Calculated properties

crystal	symmetry	system	theory	remark	result
MgYRh2Sn2	C2/m	-	PBEsol+DMFT	-	maximum dynamically screened moment of a d shell in the paramagnetic state 0.049 μ_B; largest instantaneous d-shell magnetic moment 1.103 μ_B; quasiparticle mass renormalization 1.060
Ca3InGa	-	(001) film, about 8 Å thick ({110} on the underlying tetragonal axes)	PBEsol	-	E_vac − EF 3.2 eV
Sc6MoAs2	P-62m	-	PBEsol	-	mean density of states in a window of roughly ±0.4 eV centred on EF 0.796 states/eV per atom
MgCd3S2Te2	Cm	-	PET-MAD-S 1.6+D3(BJ) (machine-learned potential)	-	Hill shear modulus 14.21 GPa; Hill-averaged Young's modulus 38.83 GPa; Poisson's ratio (Voigt–Reuss–Hill average) 0.366; polycrystalline P-wave velocity 3.693 km s⁻¹; transverse sound velocity vt of the polycrystalline aggregate 1.698 km s⁻¹; θD from elastic constants 186.1 K
orthorhombic YTiO3	-	molybdenum substitutional on titanium (Mo_Ti), on 1 of 8 sublattice sites	PBE0-1/3	doubtful: differences from other cells or methods may come from unequal k-meshes, smearings or other settings	largest local magnetic moment (spin contribution) 1.899 μ_B
U3O8	P-31m	-	PBEsol	-	magnetic moment per atom 0.2 Bohr magnetons per atom
YNi2Ge (10-10) surface	P63/mmc	slab thickness = 3.5 Å	LDA	doubtful: it includes the strain energy of another functional's geometry	surface formation energy 2.2 J m-2
cubic RuSe2 (001) surface	-	slab thickness = 9.0 Å	PBEsol	-	surface formation energy 1.2 J m-2
K3NaCu2As2	Pm	cadmium substitutional on sodium (Cd_Na), on 1 of 4 sublattice sites	LDA	-	calculated widest band gap in the vicinity of the Fermi level 0.275 eV; calculated HOMO-LUMO energy gap ΔEHL 0.000 eV
Li5ReO6	C2/m	cadmium substitutional on lithium (Cd_Li) (site 1 of 3), on 1 of 20 sublattice sites	HSE06	-	calculated widest band gap in the vicinity of the Fermi level 2.376 eV; calculated HOMO-LUMO energy gap ΔEHL 0.167 eV; net μ_spin per cell 1 μ_B; largest local magnetic moment (spin contribution) 0.265 μ_B
HfCo4Al3	P4/mmm	zirconium substitutional on hafnium (Zr_Hf), on 1 of 4 sublattice sites	r2SCAN	-	mean density of states in a window of roughly ±0.4 eV centred on EF 0.404 states/eV per atom; spin polarization P close to the Fermi level 44.70 %; net μ_spin per cell 5.921 μ_B; largest local magnetic moment (spin contribution) 0.561 μ_B
MgAgSn	F-43m	-	r2SCAN	-	average volume per atom 23 Å³/atom
ZnIn2SnO6	R3	Bi substituting for Sn, 1 in 7	r²SCAN+rVV10	doubtful: the moment doesn't fit the electron count, so bands are partly filled on this k-mesh	net μ_spin per cell 0.750 μ_B; largest local magnetic moment (spin contribution) 0.123 μ_B
D019 Ti3In	P63/mmc	Ta substituting for In, 1 in 6	HSE06	-	substitution energy E_sub 0.9 eV
Cu3Sn	-	thin film exposing the (001) face, t ≈ 10 Å, outermost Sn atoms replaced with In	r2SCAN	-	mean density of states in a window of roughly ±0.2 eV centred on EF 0.311 states/eV per atom
SmNi2B2C	I4/mmm	(100) surface, 7.2 Å film	PBEsol	-	mean density of states in a window of roughly ±0.2 eV centred on EF 1.750 states/eV per atom; spin polarization P close to the Fermi level 80.06 %; largest local magnetic moment (spin contribution) 5.456 μ_B